DFT results

When the (10-10) surface of BaPdAg2In4 (space group R-3m) (6.7 Å film) is calculated with optPBE-vdW, the density of states within about 0.2 eV of the Fermi level is 0.452 states/eV per atom. We ran DFT-LDA on YAg2Al (space group Fm-3m) and found that its density of states within about 0.2 eV of the Fermi level is 0.379 states/eV per atom and its mean Fermi velocity is 6.676 10⁵ m/s. We ran vdW-DF2 on the (010) surface of Zn6AgPt5 (space group #65) (6.0 Å thick film) and found that its density of states within about 0.2 eV of the Fermi level is 0.332 states/eV per atom. We ran optB88-vdW on ZnAgSr2 (space group #38) and found that its density of states within about 0.2 eV of the Fermi level is 0.610 states/eV per atom and its mean Fermi velocity is 4.562 10⁵ m/s. When the (110) surface of CrPd4Au4 (space group I4/mmm) (11.9 Å film) is calculated with DFT (PBEsol) (remark: not the ground state), the density of states within about 0.2 eV of the Fermi level is 0.816 states/eV per atom, the spin polarisation near the Fermi level is 48.99 % and the largest spin moment on one atom is 3.085 μB. We ran optB88-vdW on a (010) surface slab of AgF2 (thickness ≈ 11 Å, I substituted for the outermost F) and found that its density of states within about 0.2 eV of the Fermi level is 0.629 states/eV per atom. When the (110) surface of NiV (space group #129) (10.4 Å thick film) is calculated with hybrid DFT (HSE06), the density of states within about 0.2 eV of the Fermi level is 0.587 states/eV per atom. We ran DFT (PBEsol) on the (11-20) surface of Sn2NiAuPd (space group #156) (6.5 Å thick film) (remark: doubtful) and found that its density of states within about 0.2 eV of the Fermi level is 0.487 states/eV per atom. We ran vdW-DF-C09 on the (100) surface of Al4RuMo (space group #65) (9.0 Å thick film) and found that its density of states within about 0.2 eV of the Fermi level is 0.885 states/eV per atom. When the (010) surface of Zn5Ni2La (space group #71) (7.2 Å thick film) is calculated with DFT (r2SCAN), the density of states within about 0.2 eV of the Fermi level is 0.531 states/eV per atom. We ran r2SCAN+SOC on the (010) surface of AgLa6Mg5 (space group #65) (16.5 Å thick film) and found that its density of states within about 0.2 eV of the Fermi level is 1.196 states/eV per atom. When the (110) surface of Ni3Pd (space group #123) (3.6 Å thick film) is calculated with DFT (PBEsol), the density of states within about 0.2 eV of the Fermi level is 1.799 states/eV per atom, the spin polarisation near the Fermi level is -75.89 % and the largest spin moment on one atom is 0.769 μB. When the (001) surface of orthorhombic Np (5.9 Å thick film) is calculated with DFT (r2SCAN), the density of states within about 0.2 eV of the Fermi level is 2.291 states/eV per atom. When the (001) surface of Sn3Nb2 (space group #64) (7.1 Å thick film) is calculated with DFT (r2SCAN), the density of states within about 0.2 eV of the Fermi level is 0.609 states/eV per atom. When Nb3TiC2P2 (space group #156) is calculated with hybrid DFT (HSE06), the density of states within about 0.2 eV of the Fermi level is 0.236 states/eV per atom. When the (110) surface of Pt5Fe (space group #123) (3.9 Å thick film) is calculated with hybrid DFT (HSE06), the density of states within about 0.2 eV of the Fermi level is 0.524 states/eV per atom, the spin polarisation near the Fermi level is 14.85 % and the largest spin moment on one atom is 3.589 μB. We ran r2SCAN+SOC on the (10-10) surface of ReTaSi (space group #189) (17.8 Å thick film) and found that its density of states within about 0.2 eV of the Fermi level is 0.430 states/eV per atom. When MnMoV2 (space group #216) is calculated with hybrid DFT (HSE06), the density of states within about 0.2 eV of the Fermi level is 0.554 states/eV per atom and the mean Fermi velocity is 5.375 10⁵ m/s. When TiSc4As5 (space group #87) is calculated with DFT (PBEsol), the density of states within about 0.2 eV of the Fermi level is 0.312 states/eV per atom, the shear modulus (Hill average) is 60.95 GPa, the Young's modulus (Hill average) is 151.8 GPa, the elastic constant C11 is 212.8 GPa, the elastic constant C12 is 54.48 GPa and the elastic constant C13 is 32.30 GPa. When PtNi3Al4 (space group I4/mmm) is calculated with DFT (PBEsol), the density of states within about 0.2 eV of the Fermi level is 0.418 states/eV per atom, the shear modulus (Hill average) is 64.51 GPa, the Young's modulus (Hill average) is 172.8 GPa, the elastic constant C11 is 298.9 GPa, the elastic constant C12 is 73.84 GPa and the elastic constant C13 is 163.5 GPa. We ran DFT-LDA on the (100) surface of Sb5Se5S2 (space group #12) (19.7 Å thick film) and found that its density of states within about 0.2 eV of the Fermi level is 0.316 states/eV per atom. We ran BEEF-vdW on a (11-20) surface slab of AuBa3 (thickness ≈ 14 Å, Ag substituted for the outermost Au) and found that its density of states within about 0.2 eV of the Fermi level is 1.300 states/eV per atom. We ran hybrid DFT (HSE06) on the (110) surface of Al4CuCo3 (space group #10) (11.5 Å thick film) and found that its density of states within about 0.2 eV of the Fermi level is 0.280 states/eV per atom. We ran r2SCAN+rVV10+SOC on RuI3 (space group R-3) and found that its density of states within about 0.2 eV of the Fermi level is 1.087 states/eV per atom.